{"compound": "C2H10CrN2O4", "space_group": "#19", "method": "HSE06", "calculated bandgap [eV]": 4.8}
{"compound": "Zr2TiRu3", "space_group": "#123", "method": "r2SCAN", "calculated bandgap [eV]": 0.0}
{"compound": "BiCd2O2(PO4)", "space_group": "#36", "method": "r2SCAN", "calculated bandgap [eV]": 3.3}
{"compound": "Li4InRh3O8", "space_group": "#166", "method": "HSE06", "calculated bandgap [eV]": 3.3}
{"compound": "YZrSbO6", "space_group": "#163", "method": "HSE06", "calculated bandgap [eV]": 5.5}
{"compound": "Tl3Sc2PuSe6", "space_group": "#12", "method": "HSE06", "calculated bandgap [eV]": 1.5}
{"compound": "Y4AuTe3", "space_group": "#65", "method": "r2SCAN+rVV10", "calculated bandgap [eV]": 0.0}
{"compound": "HfNbMn", "space_group": "Imma", "method": "r2SCAN", "calculated bandgap [eV]": 0.0}
{"compound": "KNa4H5", "space_group": "C2/m", "method": "HSE06", "calculated bandgap [eV]": 4.5}
{"compound": "Sr2LuCrO6", "space_group": "#12", "method": "HSE06", "calculated bandgap [eV]": 1.5}
{"compound": "Y6CoTe5", "space_group": "#12", "method": "HSE06", "calculated bandgap [eV]": 0.1}
{"compound": "Y2MgMnO6", "space_group": "#12", "method": "HSE06", "calculated bandgap [eV]": 4.2}
{"compound": "Tl4AgZn3F12", "space_group": "#229", "method": "HSE06", "calculated bandgap [eV]": 1.4}
{"compound": "MgZnNiMnTi4O12", "space_group": "#1", "method": "HSE06", "calculated bandgap [eV]": 3.4}
{"compound": "CsTl2PuI6", "space_group": "#1", "method": "HSE06", "calculated bandgap [eV]": 2.5}
{"compound": "Cu3MoO3F3", "space_group": "#146", "method": "HSE06", "calculated bandgap [eV]": 1.9}